| Crystal | System | Theory | Remark | Result |
|---|---|---|---|---|
| clean Ru(0001) surface | tetrakis(dimethylamido)zirconium adsorbed, 1.01 nm² cell | transition-state theory on rev-vdW-DF2//r2SCAN+rVV10 | this method missed its lab check on desorption; crowded by its periodic images | Arrhenius activation energy of molecular desorption (250 °C) 3.35 eV; log10 of the rate constant of molecular desorption in s⁻¹ (150 °C) -16.1; log10 of the rate constant of molecular desorption in s⁻¹ (250 °C) -8.4; log10 of the rate constant of molecular desorption in s⁻¹ (350 °C) -3.3; log10 of the rate constant of molecular desorption in s⁻¹ (450 °C) 0.4 |
| amorphous TiO2 with 4.1 OH/nm² | TiCl4 adsorbed on a full inhibitor layer of bis(dimethylamino)dimethylsilane (bound by SiMe2(NMe2)2 + H* → SiC4H12N* + C2H7N; 2.0 per nm²), less one molecule per cell,, 1.46 nm² cell | transition-state theory on rev-vdW-DF2//r2SCAN+rVV10 | not checked against measurements; one patch of a glass that a learned potential made; with estimated vibrations | Arrhenius activation energy of molecular desorption (250 °C) 0.82 eV; log10 of the rate constant of molecular desorption in s⁻¹ (150 °C) 7.2; log10 of the rate constant of molecular desorption in s⁻¹ (250 °C) 9.1; log10 of the rate constant of molecular desorption in s⁻¹ (350 °C) 10.4 |
| amorphous Si3N4 with 4.3 NH2 and 4.3 NH per nm² | tricarbonyl(cycloheptatriene)molybdenum adsorbed on a full inhibitor layer of acetylacetone (enol) (bound by Hacac + NH2* → C5H7O2* + NH3; 3.4 per nm²), less one molecule per cell,, 1.16 nm² cell | transition-state theory on ωB97M-V//r2SCAN+rVV10 | not checked against measurements; one patch of a glass that a learned potential made; the slab has a lower form; with estimated vibrations | Arrhenius activation energy of molecular desorption (250 °C) 0.75 eV; log10 of the rate constant of molecular desorption in s⁻¹ (150 °C) 9.0; log10 of the rate constant of molecular desorption in s⁻¹ (250 °C) 10.8; log10 of the rate constant of molecular desorption in s⁻¹ (350 °C) 11.9 |
| clean Mo(110) surface | MoO2Cl2 adsorbed on a full inhibitor layer of butylamine (bound by BuNH2 → C4H10N* + ½ H2; 5.9 per nm²), 1.54 nm² cell | transition-state theory on r2SCAN+rVV10 | not checked against measurements; it binds more strongly between the inhibitors; the adsorbed precursor is ionized, so this holds only at about one per cell; with estimated vibrations | Arrhenius activation energy of molecular desorption (400 °C) 0.59 eV; log10 of the prefactor of molecular desorption in s⁻¹ (400 °C) 16.4; log10 of the rate constant of molecular desorption in s⁻¹ (250 °C) 10.8; log10 of the rate constant of molecular desorption in s⁻¹ (400 °C) 12.0; log10 of the rate constant of molecular desorption in s⁻¹ (550 °C) 12.8 |
| TiN (100), bare | bis(ethylbenzene)molybdenum adsorbed on a full inhibitor layer of aniline (bound by aniline → C6H6N* + ½ H2; 4.5 per nm²), less one molecule per cell,, 1.78 nm² cell | transition-state theory on r2SCAN+rVV10 | not checked against measurements; a structure isn't fully relaxed; with estimated vibrations | Arrhenius activation energy of molecular desorption (250 °C) 0.70 eV; log10 of the prefactor of molecular desorption in s⁻¹ (250 °C) 18.4; log10 of the rate constant of molecular desorption in s⁻¹ (150 °C) 10.1; log10 of the rate constant of molecular desorption in s⁻¹ (250 °C) 11.7; log10 of the rate constant of molecular desorption in s⁻¹ (350 °C) 12.8 |
| amorphous InGaZnO4 with 6.9 OH/nm² | bis(ethylcyclopentadienyl)ruthenium adsorbed on a full inhibitor layer of butanethiol (bound by BuSH + OH* → C4H9S* + H2O; 5.2 per nm²), 1.16 nm² cell | transition-state theory on r2SCAN+rVV10 | not checked against measurements; one patch of a glass that a learned potential made; the slab has a lower form; with estimated vibrations | Arrhenius activation energy of molecular desorption (250 °C) 0.58 eV; log10 of the prefactor of molecular desorption in s⁻¹ (250 °C) 18.2; log10 of the rate constant of molecular desorption in s⁻¹ (150 °C) 11.3; log10 of the rate constant of molecular desorption in s⁻¹ (250 °C) 12.6 |
| clean Cu(111) surface | RuO4 adsorbed on a full inhibitor layer of benzotriazole (bound by benzotriazole → C6H4N3* + ½ H2; 4.7 per nm²), 1.48 nm² cell | transition-state theory on optB88-vdW//r2SCAN+rVV10 | not checked against measurements; it binds more strongly between the inhibitors; the adsorbed precursor is ionized, so this holds only at about one per cell; with estimated vibrations | Arrhenius activation energy of molecular desorption (250 °C) 0.65 eV; log10 of the rate constant of molecular desorption in s⁻¹ (150 °C) 7.7; log10 of the rate constant of molecular desorption in s⁻¹ (250 °C) 9.2; log10 of the rate constant of molecular desorption in s⁻¹ (350 °C) 10.2 |
| amorphous MoO3, OH coverage 4.1 nm⁻² (native MoOx model) | HfCl4 adsorbed on a full inhibitor layer of butanethiol (bound by BuSH + OH* → C4H9S* + H2O; 4.1 per nm²), less one molecule per cell,, 1.46 nm² cell | transition-state theory on HSE06-D3(BJ)//r2SCAN+rVV10 | not checked against measurements; one patch of a glass that a learned potential made; with estimated vibrations | Arrhenius activation energy of molecular desorption (250 °C) 1.31 eV; log10 of the rate constant of molecular desorption in s⁻¹ (150 °C) 2.2; log10 of the rate constant of molecular desorption in s⁻¹ (250 °C) 5.2; log10 of the rate constant of molecular desorption in s⁻¹ (350 °C) 7.2 |